DFT results

## Ru substituted at the Ta position in non-crystalline Ta75Si25, sample mean, one value per site
r2SCAN results
remark: not checked against measurements; a learned potential made the glass; sites were chosen for an easy hop of the host's atom
binding energy to a neighbouring Ta vacancy (positive if they attract): -0.02 eV
barrier to hop into a neighbouring Ta vacancy: 1.22 eV
activation energy of the vacancy hop relative to Ta's own (barrier difference less binding): 0.76 eV

## Si substituted at the Ta position in non-crystalline Ta50Si20N30, sample mean, one value per site
r2SCAN results
remark: not checked against measurements; a learned potential made the glass; some hops differ from the host atom's; only 2 sites gave a value; sites were chosen for an easy hop of the host's atom
binding energy to a neighbouring Ta vacancy (positive if they attract): 0.20 eV

## W substituted at the Ta position in non-crystalline TaC, sample mean, one value per site
PBEsol on r2SCAN geometries results
remark: not checked against measurements; a learned potential made the glass; sites were chosen for an easy hop of the host's atom
binding energy to a neighbouring Ta vacancy (positive if they attract): -0.10 eV
barrier to hop into a neighbouring Ta vacancy: 1.66 eV
activation energy of the vacancy hop relative to Ta's own (barrier difference less binding): 0.28 eV

## Cu substituted at the Ta position in non-crystalline TaB2, sample mean, one value per site
RPBE on r2SCAN geometries results
remark: not checked against measurements; a learned potential made the glass; some hops differ from the host atom's; sites were chosen for an easy hop of the host's atom
binding energy to a neighbouring Ta vacancy (positive if they attract): 0.04 eV